We ran r2SCAN shifted to the HSE06 gap on Na2LaIrH8 (space group P-3m1) and found that its static refractive index n(0) is 2.17, its electronic dielectric constant is 4.70, its optical constant n at 589 nm is 2.31, its long-wavelength refractive-index anisotropy is 0.099, its Δn(589 nm) is 0.060 and its V_d is 8.8.

We ran r2SCAN shifted to the HSE06 gap on Ba2Cu3O6 (space group P2/m, no. 10) and found that its static refractive index n(0) is 2.44, its electronic dielectric constant is 5.95, its optical constant n at 589 nm is 3.27, its long-wavelength refractive-index anisotropy is 0.999, its Δn(589 nm) is 2.934 and its threshold energy for direct absorption of 1 per micrometer is 1.68 eV.

We ran r2SCAN+rVV10 shifted to the HSE06 gap on GaAlSb2 (space group R3m) and found that its static refractive index n(0) is 3.41, its electronic dielectric constant is 11.6, its optical constant n at 589 nm is 4.16, its long-wavelength refractive-index anisotropy is 0.023, its Δn(589 nm) is 0.016 and its threshold energy for direct absorption of 1 per micrometer is 1.13 eV.

We ran r2SCAN+rVV10 shifted to the HSE06 gap on CsHgAl2I8 (space group P-3, no. 147) and found that its static refractive index n(0) is 2.26, its electronic dielectric constant is 5.10, its optical constant n at 589 nm is 2.40, its long-wavelength refractive-index anisotropy is 0.325, its Δn(589 nm) is 0.148 and its threshold energy for direct absorption of 1 per micrometer is 0.81 eV.